InGaZnO4 in a low-density amorphous state at 5.53 g/cm³, In atom (bonded to 6 O; 2.59 Å from the defect) at an O vacancy (charge +2; the missing O was bonded to 2 In, 1 Ga and 1 Zn; nearest metals Zn at 2.2 Å, In at 2.5 Å, In at 2.6 Å, Ga at 3.0 Å and Ga at 3.3 Å) / DFT (r2SCAN) (remark: such values missed their lab check, which had only other elements; a learned potential made the glass; includes a lasting rearrangement of the glass) / QCC C_Q for In-115 -255 MHz / η (EFG) 0.79